Q: What does LDA give for the Si2GeN4 (010) surface [P21/m, monoclinic] (5.9 Å slab) (remark: doubtful: it includes the strain energy of another functional's geometry)?
A: The surface formation energy is 2.79 J m⁻².

Task: estimate the revPBE+D3(BJ) result for the AlInO3 (11-20) surface [R3c, rhombohedral] (7.7 Å slab) (remark: doubtful: it includes the strain energy of another functional's geometry).
Answer: surface formation energy 1.77 J m⁻²

Q: What does PBE give for the (10-10) surface of α-NiS [P63/mmc] (6.0 Å film)?
A: The surface formation energy is 0.34 J m⁻².

Task: estimate the PET-MAD-S 1.6 (machine-learned potential) result for the La2SSe2 (11-20) surface [P-6m2, hexagonal] (9.3 Å slab).
Answer: surface formation energy 0.59 J m⁻²

Task: estimate the PBE result for the (11-20) surface of NiAuSn2 [P-3m1] (12.5 Å film).
Answer: surface formation energy 0.84 J m⁻²

Task: estimate the PBE result for the Al2In (10-10) surface [P-3m1, trigonal] (8.0 Å slab).
Answer: surface formation energy 0.48 J m⁻²

Q: What does PBE give for the (11-20) surface of PbSnSSe [R3m] (4.3 Å film)?
A: The surface formation energy is 0.13 J m⁻².

Task: estimate the PBEsol result for the (001) surface of ZrTiO4 [C2/m] (19.4 Å film).
Answer: surface formation energy 1.21 J m⁻²

Q: What does PBE give for the (100) surface of CdMnS2 [Pmn21] (6.1 Å film)?
A: The surface formation energy is 0.40 J m⁻².

Q: What does WC give for the Cu2Pt (100) surface [P21/m, monoclinic] (8.9 Å slab) (remark: doubtful: it includes the strain energy of another functional's geometry)?
A: The surface formation energy is 2.00 J m⁻².

Q: What does LDA give for the (11-20) surface of BePdF6 [R-3] (9.6 Å film) (remark: doubtful: it includes the strain energy of another functional's geometry)?
A: The surface formation energy is 1.14 J m⁻².

Task: estimate the PBE result for the (11-20) surface of TaNb3N4 [P-6m2] (6.0 Å film).
Answer: surface formation energy 2.47 J m⁻²

Task: estimate the r²SCAN result for the MoWNbSi6 (100) surface [Fmm2, orthorhombic] (9.1 Å slab) (remark: doubtful: it includes the strain energy of another functional's geometry).
Answer: surface formation energy 2.23 J m⁻²

Q: What does PBE give for the zinc blende BP (110) surface [F-43m, cubic] (14.4 Å slab) (remark: doubtful: it includes the strain energy of another functional's geometry)?
A: The surface formation energy is 2.02 J m⁻².

Q: What does PBEsol give for the tetragonal HfO2 (100) surface (5.4 Å slab)?
A: The surface formation energy is 1.91 J m⁻².

Q: What does LDA give for the (11-20) surface of CuAl7 [R-3m] (5.7 Å film) (remark: doubtful: it includes the strain energy of another functional's geometry)?
A: The surface formation energy is 1.24 J m⁻².

Task: estimate the PBEsol+D3(BJ) result for the wurtzite ZnSe (11-20) surface [P63mc, hexagonal] (8.1 Å slab) (remark: doubtful: it includes the strain energy of another functional's geometry).
Answer: surface formation energy 0.61 J m⁻²
In experiments on ZnSe (F-43m), the surface energy is 0.6 J/m² ((110) face, fracture energy, fracture experiments).

Task: estimate the r2SCAN+SOC result for the PtZrGe2 (010) surface [Pmn21, orthorhombic] (12.4 Å slab) (remark: doubtful: it includes the strain energy of another functional's geometry).
Answer: surface formation energy 1.17 J m⁻²

Task: estimate the PBEsol result for the Cu2Ag (11-20) surface [P-3m1, trigonal] (5.4 Å slab).
Answer: surface formation energy 1.43 J m⁻²

Task: estimate the PBEsol result for the Ru2LaP2 (101) surface [I4/mmm, tetragonal] (7.5 Å slab).
Answer: surface formation energy 1.74 J m⁻²

Task: estimate the LDA result for the MoW2Si6 (001) surface [C222, orthorhombic] (13.2 Å slab) (remark: doubtful: it includes the strain energy of another functional's geometry).
Answer: surface formation energy 2.33 J m⁻²

Task: estimate the PBE+D3(BJ) result for the GeSiCSn (11-20) surface [P3m1, trigonal] (7.4 Å slab) (remark: doubtful: it includes the strain energy of another functional's geometry).
Answer: surface formation energy 1.07 J m⁻²

Task: estimate the PBE result for the (001) surface of alpha-cristobalite SiO2 [P41212] (12.4 Å film).
Answer: surface formation energy 1.91 J m⁻²
As measured, SiO2 (phase not stated) has a mean surface energy of 0.307 J/m² (silica).

Task: estimate the PBE result for the W3NbTa (110) surface [I4mm, tetragonal] (4.6 Å slab).
Answer: surface formation energy 2.89 J m⁻²